At the r2SCAN meta-GGA level, silicon at the Σ7 (111) twist boundary in face-centered cubic copper (solute on the Cu site 1.0 Å away from the interface plane, boundary area of 1.16 nm² per solute atom) (remark: this method missed its lab check) shows an impurity segregation energy with respect to the substitutional position in bulk Cu (negative = attractive) of -0.12 eV.